Calculated properties

| crystal | space group | case | method | remark | electron affinity [eV] | measured |
|---|---|---|---|---|---|---|
| (100) Mg₂Cd₂HgTeSe₄ surface | C2 | 14.5 Å thick layer | optB88-vdW | doubtful: the cells may differ in a second way, such as a distortion that only some of them made, so their differences needn't come from the stated change | 4.75 | - |
| (100) SiGeO₄ surface | Cmmm | 9.2 Å thick layer | optB88-vdW | - | 5.86 | - |
| In4Te3S | - | sheet | LAK | doubtful | 3.91 | - |
| (010) GeSi₂N₄ surface | P2₁/m | 7.4 Å thick layer | rev-vdW-DF2 | - | 5.01 | - |
| Janus SnSSe | - | sheet, 2 ML | rev-vdW-DF2 | doubtful | 5.81 | - |
| InScO3 | P63/mmc | (10-10) surface, 12.0 Å film | LDA | - | 4.55 | - |
| Cd₂ZnCl₆ | C2/m | sheet, 1-layer slab | LDA | - | 4.18 | - |
| Pb₄S₃O | - | sheet | HSEsol | - | 2.87 | - |
| (112̄0) SnGe₂Se₃ surface | P3m1 | 4.0 Å thick layer | PBE | - | 3.78 | - |
| Al₄Ga₂Se₅S | - | sheet | PBE | doubtful | 3.78 | - |
| In2SeS | P3m1 | sheet, 1 layer | PBE | doubtful | 4.52 | - |
| (110) SrCaPCl surface | P4/mmm | 15.2 Å thick layer | revPBE+D3(BJ) | - | 2.25 | - |
| diantimony tritelluride | R3̄m | sheet, 1-layer slab | LDA | - | 4.21 | - |
| HfSeS | - | sheet | TPSS | - | 5.15 | - |
| corundum-type In2O3 | R-3c | (0001) surface, 14.8 Å film | PBE0@PBE | - | 4.74 | In2O3 (Ia-3): electron affinity 4.5 eV |
| (010) GaAlS₃ surface | C2/m | 7.2 Å thick layer | PW91 | - | 4.12 | - |
| CdHgS2 | R3m | (11-20) surface, 6.2 Å film | PBEsol | - | 4.42 | - |
| (100) Sn₂SSe surface | Pmn2₁ | 4.1 Å thick layer | HSE06@PBE | - | 3.81 | - |
| (110) SnSiGe₂ surface | I4̄2d | 8.3 Å layer with hydrogen surface passivation | LDA | - | 3.68 | - |
| (112̄0) diindium trisulfide surface | R3̄ | 6.5 Å thick layer | r²SCAN | - | 4.39 | - |
| chlorargyrite (silver monochloride) | - | (110)-oriented surface, 11.9 Å thick layer | RPBE | - | 4.40 | AgCl (Fm-3m): electron affinity 3 eV |
| (100) CsAuO surface | Cmcm | 11.6 Å thick layer | r²SCAN | - | 1.29 | - |
| (010) AgBiS surface | Pnma | 4.4 Å thick layer | HSEsol | - | 4.64 | - |
| molybdenum(IV) selenide | - | neutral V_Se in a sheet, simulation box of 36 atoms | PBEsol | - | 4.35 | - |
| (112̄0) GaAlP₂ surface | R3m | 7.7 Å thick layer | MS2 | - | 4.28 | - |
| chalcopyrite CuAlSe2 | I-42d | (110) surface, 5.9 Å film | LDA | - | 5.07 | - |
| (001) tetragonal barium dioxide surface | I4/mmm | 6.9 Å thick layer | r2SCAN+rVV10 | - | 1.72 | - |
| boron nitride | P6̄m2 | sheet, 1-layer slab | r²SCAN | - | 0.81 | BN (cubic, F-43m): electron affinity -0.3 eV |
| (010) diniobium pentoxide surface | Pmmn | 6.5 Å thick layer | r²SCAN | - | 3.77 | Nb2O5 (phase not stated): electron affinity 4.25 eV |
| (010) stannous sulfide surface | Pnma | 6.0 Å thick layer | PBEsol | - | 4.27 | SnS (Pnma): electron affinity 3.65 eV (single crystal, 300 K, XPS and IPES) |
| (112̄0) aluminum(III) oxide surface | R3̄ | 7.2 Å thick layer | r2SCAN+D4 | - | 3.29 | Al2O3 (phase not stated): electron affinity 1.92 eV |
| (112̄0) TlBiSeTe surface | R3m | 8.7 Å thick layer | LDA | - | 4.05 | - |